{"formula": "hexagonal YScO₃", "sg": "#194", "xc": "r2SCAN+D3(BJ)", "remark": "without LO-TO splitting", "highest zone-center phonon [cm-1]": 703}
{"formula": "tetragonal ZrNi₂Cu", "sg": "#123", "xc": "r²SCAN", "density [g/cm³]": 8.315, "mean distance to the nearest neighbour [Å]": 2.523, "lattice constant a [Å]": 3.192, "lattice constant c [Å]": 5.335, "mean distance from the Zr site to its 10 nearest neighbours [Å]": 2.680}
{"formula": "monoclinic KRbIn₂As₂O", "sg": "#8", "case": "+0.75% shear strain between [010] and [100]", "xc": "GGA-PBEsol", "lowest optical phonon at the zone centre (negative if imaginary) [cm⁻¹]": 64.92}
{"formula": "tetragonal Ca₄ScGa₅O₁₃", "sg": "#82", "xc": "r²SCAN", "long-wavelength refractive index (mean over directions)": 1.736, "birefringence (extraordinary less ordinary index)": 0.011}